Simulation summary

## Ti on Si's site near the interface of pseudomorphic Si0.75Ge0.25 on Si(001), 2.0 Å into the Si from interface 1, at a site bonded to 4 Si
r²SCAN results
remark: one site in one model
effective correlation energy U (charge 0): 1.21 eV

## vacant Si site near the boundary between Al2O3 and a Si(001) substrate, 1.8 Å into the Si from interface 2, the lower (001) face of Si against Al2O3, at a site bonded to 4 Si
HSE results
remark: one site in one model; the defect moves or rebonds away from this site; includes a wider rearrangement of the stack; not converged with the cell's size; this method missed its lab check
effective correlation energy U (charge +1): -1.25 eV

## V_N near the interface of SiO2 and Si3N4, with SiO2 on top, 1.1 Å deep in the a-SiO2 layer measured from interface 1, bonded to 3 Si
r²SCAN results
remark: one site in one model; the defect moves or rebonds away from this site; its rebonding leaves an atom further out short of a bond; not converged with the cell's size; the same calculation in HSE06 missed its lab check
effective correlation energy U (charge 0): 1.11 eV

## near-interface H interstitial in the o-Hf0.5Zr0.5O2(100)/a-Al2O3 stack, amorphous Al2O3 layer, 5.4 Å away from interface 2, bonded to 1 oxygen when the charge is +1 and to 2 aluminum when it is -1
TASK results
remark: one site in one model; its depth differs with its charge; the same calculation in HSE06 missed its lab check
effective correlation energy U (charge 0): -3.57 eV

## an O vacancy near the interface of HfO2 on GaN(0001), 0.8 Å into the amorphous HfO2 from interface 1, the Ga face, (0001), of GaN against HfO2, at a site bonded to 1 Ga + 2 Hf
r²SCAN results
remark: one site in one model; includes a wider rearrangement of the stack; not converged with the cell's size; a lower structure may be missing; the same calculation in HSE06 missed its lab check
effective correlation energy U (charge +1): 0.10 eV

## interstitial O near the interface of HfO2 on Si(001), 0.5 Å into the amorphous HfO2 from interface 1, the upper (001) face of Si against HfO2, bonded to 1 Hf + 2 Si at charge 0, bonded to 1 Hf + 1 Si at charge -2
r²SCAN results
remark: one site in one model; includes a wider rearrangement of the stack; its rebonding leaves an atom further out short of a bond; the defect moves or rebonds away from this site; not converged with the cell's size; the same calculation in HSE06 missed its lab check
effective correlation energy U (charge -1): -4.30 eV

## Al vacancy near the interface of pseudomorphic Al0.25Ga0.75N on GaN(0001), Ga-polar (0001) GaN/Al0.25Ga0.75N interface 1, 1.6 Å into the Al0.25Ga0.75N, site with 4 N bonds
TASK results
remark: one site in one model; the defect moves or rebonds away from this site; a broken-symmetry spin state; the same calculation in HSE06 missed its lab check
effective correlation energy U (charge +2): -0.96 eV
effective correlation energy U (charge +1): 0.35 eV

## Al vacancy near the interface of pseudomorphic Al0.5Ga0.5N on GaN(0001), d = 6.0 Å into Al0.5Ga0.5N from interface 2, (000-1) N-face of GaN abutting Al0.5Ga0.5N, NN: 4 N
r²SCAN results
remark: one site in one model; the defect moves or rebonds away from this site; not converged with the cell's size; a broken-symmetry spin state; the same calculation in HSE06 missed its lab check
effective correlation energy U (charge +2): -0.64 eV

## La on Si's site near the interface of SiO2 on the polar faces of 4H-SiC, 0.9 Å into the 4H-SiC from interface 2, the C face, (000-1), of 4H-SiC against SiO2, at a site bonded to 4 C
r²SCAN results
remark: one site in one model; includes a wider rearrangement of the stack; not converged with the cell's size
effective correlation energy U (charge -1): 1.27 eV

## interstitial O defect near the a-Al2O3/β-Ga2O3 interface with (-201) orientation, at a depth of 3.1 Å in amorphous Al2O3 from interface 1, bonded to 2 Al + 1 O for q = +2 and to 3 Al for q = -2
HSE results
remark: one site in one model; its depth differs with its charge; this method missed its lab check
effective correlation energy U (charge +1): 1.11 eV
effective correlation energy U (charge 0): 1.12 eV
effective correlation energy U (charge -1): -0.74 eV

## interstitial H near the interface of amorphous Al2O3 on amorphous Si3N4, 3.8 Å into the amorphous Si3N4 from interface 2, bonded to 1 N at charge +1, bonded to 1 Si at charge -1
TASK results
remark: one site in one model; its rebonding leaves an atom further out short of a bond; the H stays a proton, with its electrons on the stack's own atoms; not converged with the cell's size; its depth differs with its charge; the same calculation in HSE06 missed its lab check
effective correlation energy U (charge 0): -2.91 eV

## interstitial B atom close to the interface between SiO2 and Si(001) (model no. 2), 0.6 Å into the Si from interface 1, bonded to 2 O + 1 Si at charge +1, bonded to 2 O + 1 Si at charge -1
TASK results
remark: one site in one model; includes a wider rearrangement of the stack; not converged with the cell's size; the same calculation in HSE06 missed its lab check
effective correlation energy U (charge 0): 0.91 eV

## a Ge vacancy near the interface of HfO2/SiO2 on Si0.75Ge0.25(001) strained to Si, 3.1 Å into the Si0.75Ge0.25 from interface 4, the lower (001) face of Si0.75Ge0.25 against SiO2, at a site bonded to 2 Ge + 2 Si
HISS results
remark: one site in one model; not converged with the cell's size; the same calculation in HSE06 missed its lab check
effective correlation energy U (charge +1): 0.55 eV
effective correlation energy U (charge 0): 0.18 eV
effective correlation energy U (charge -1): 0.51 eV

## interstitial O near the interfaces of the HfO2/SiO2/Si(110) structure, 1.1 Å into the amorphous HfO2 from interface 3, the second interface of SiO2 with HfO2, bonded to 3 Hf + 1 O at charge 0, bonded to 2 Hf at charge -2
HISS results
remark: one site in one model; its depth differs with its charge; the same calculation in HSE06 missed its lab check
effective correlation energy U (charge -1): -0.23 eV

## interstitial oxygen near the interface between amorphous HfO2 and the underlying amorphous In3GaZn2O8, 0.5 Å inside amorphous In3GaZn2O8 from interface 2, 1×Hf + 1×O + 2×Zn bonding in charge state 0, 2×Hf + 1×Zn in charge state -2
HSE results
remark: one site in one model; includes a wider rearrangement of the stack; the defect moves or rebonds away from this site; this method missed its lab check
effective correlation energy U (charge -1): -1.18 eV

## O_i in a-In-Ga-Zn-O (In:Ga:Zn = 2:1:2), at a site where it rests at charge 0 as a peroxide ion, with O bonded to Zn at 1.99 Å, Zn at 2.05 Å, and O bonded to Ga at 2.10 Å, In at 2.24 Å, Zn at 2.25 Å
DD-PBE0 results
remark: a learned potential made the glass; not checked against measurements, and a related check on crystals missed; a single hole may be bound too weakly; one site in one model
effective correlation energy U: -1.44 eV

## N substituting for O near the a-Al2O3/a-InGaZnO4 interface, d = 0.6 Å from interface 2 into a-InGaZnO4, first shell 1 Al / 1 Ga / 1 In
HISS results
remark: one site in one model; includes a wider rearrangement of the stack; not converged with the cell's size; an unsure charge correction; the same calculation in HSE06 missed its lab check
effective correlation energy U (charge +2): -0.66 eV
effective correlation energy U (charge +1): 1.15 eV

## N_O defect in a-In-Ga-Zn-O with a cation ratio of In:Ga:Zn = 1:1:4, mean value over the sites
HSE results
remark: a learned potential made the glass; not checked against measurements, and a related check on crystals missed; a single hole may be bound too weakly
effective correlation energy U: 0.19 eV

## V_P close to the coherent In0.5Ga0.5P/GaAs(001) heterointerface, In0.5Ga0.5P strained to GaAs, 3.5 angstroms inside the In0.5Ga0.5P from interface 1, at a site with 2 Ga and 2 In bonds
r²SCAN results
remark: one site in one model; includes a wider rearrangement of the stack; the same calculation in HSE06 missed its lab check
effective correlation energy U (charge -1): 0.43 eV

## interstitial oxygen near the interface between amorphous HfO2 and the underlying amorphous In2O3, at a depth of 0.3 Å in amorphous HfO2 from interface 2, bonded to 1 Hf + 2 O for q = +2 and to 3 Hf for q = -2
TASK results
remark: one site in one model; includes a wider rearrangement of the stack; not converged with the cell's size; its depth differs with its charge; the same calculation in HSE06 missed its lab check
effective correlation energy U (charge -1): -0.46 eV

## a Ga vacancy near the interface of HfO2 on GaAs(110), 7.1 Å into the GaAs from interface 2, the lower (110) face of GaAs against HfO2, at a site bonded to 4 As
TASK results
remark: one site in one model; the same calculation in HSE06 missed its lab check
effective correlation energy U (charge -2): 0.31 eV

## N substituting for O near the a-Al2O3/a-In3GaZn2O8 interface, d = 0.1 Å from interface 1 into a-In3GaZn2O8, first shell 1 Al / 1 Ga / 1 In
HISS results
remark: one site in one model; not converged with the cell's size; the same calculation in HSE06 missed its lab check
effective correlation energy U (charge 0): 0.41 eV

## Al vacancy near the interface of SiO2 on polar Al0.25Ga0.75N surfaces, interface 1 (SiO2 against metal-polar (0001) Al0.25Ga0.75N), 5.9 Å into Al0.25Ga0.75N, bonded to 4 N
TASK results
remark: one site in one model; not converged with the cell's size; an unsure charge correction; the same calculation in HSE06 missed its lab check
effective correlation energy U (charge -2): 0.51 eV

## interstitial H in the near-interface region of a pseudomorphic In0.5Ga0.5As/InP(001) heterostructure, d = 1.1 Å from interface 1 into InP, 1 P bond(s) for q = +1, 2 In bond(s) for q = -1
r²SCAN results
remark: one site in one model; its depth differs with its charge; the same calculation in HSE06 missed its lab check
effective correlation energy U (charge 0): -0.56 eV

## H interstitial near the amorphous HfO2/monolayer WS2 interface, amorphous HfO2 layer, 6.0 Å away from interface 1, bonded to 1 oxygen when the charge is +1 and to 2 hafnium when it is -1
HISS results
remark: one site in one model; not converged with the cell's size; its depth differs with its charge; the same calculation in HSE06 missed its lab check
effective correlation energy U (charge 0): -3.92 eV

## O interstitial defect in the vicinity of the monoclinic HfO2(001)/a-SiO2 interface, site in a-SiO2 at 5.4 Å from interface no. 2, coordinated by 2 Si in the 0 state and by 2 Si in the -2 state
HISS results
remark: one site in one model; the defect moves or rebonds away from this site; not converged with the cell's size; the same calculation in HSE06 missed its lab check
effective correlation energy U (charge -1): -1.35 eV

## interstitially incorporated O2 molecule in amorphous gallium-zinc oxide (Ga:Zn molar ratio of 5:1), sites beside voids, averaged
HISS results
remark: a learned potential made the glass; not checked against measurements, and a related check on crystals missed
effective correlation energy U: 0.30 eV

## interstitial oxygen near the interface between amorphous SiO2 and the underlying amorphous InGaZnO4, in a-InGaZnO4, 5.7 Å from interface 1, bonded to 1 In, 1 O and 1 Zn for q = +2, to 2 Ga, 1 In and 1 Zn for q = -2
HSE results
remark: one site in one model; includes a wider rearrangement of the stack; the defect moves or rebonds away from this site; not converged with the cell's size; its depth differs with its charge; this method missed its lab check
effective correlation energy U (charge -1): -0.99 eV

## interstitial nitrogen near the interface between amorphous HfO2 and the underlying amorphous InGaZn4O7, 0.6 Å into the amorphous HfO2 from interface 2, bonded to 3 O at charge +5, bonded to 1 Hf + 1 In + 1 O + 1 Zn at charge -1
TASK results
remark: one site in one model; includes a wider rearrangement of the stack; not converged with the cell's size; its depth differs with its charge; the same calculation in HSE06 missed its lab check
effective correlation energy U (charge +4): -0.04 eV
effective correlation energy U (charge +3): 0.30 eV
effective correlation energy U (charge +2): 0.17 eV

## interstitial H near the interface of Hf0.5Zr0.5O2/SiO2 on Si(001), 0.7 Å into the amorphous SiO2 from interface 2, the first interface of SiO2 with Hf0.5Zr0.5O2, bonded to 1 O at charge +1, bonded to 1 Hf at charge -1
HISS results
remark: one site in one model; the H stays a proton, with its electrons on the stack's own atoms; its depth differs with its charge; the same calculation in HSE06 missed its lab check
effective correlation energy U (charge 0): -4.19 eV